{"formula": "GaAl3P4", "sg": "P-43m", "case": "C on P's site, an ordered alloy", "xc": "DD-RSH-CAM", "dNN(C–Al) at q = -1 [Å]": 2.00, "C off-site displacement, q = -1 [Å]": 0.02}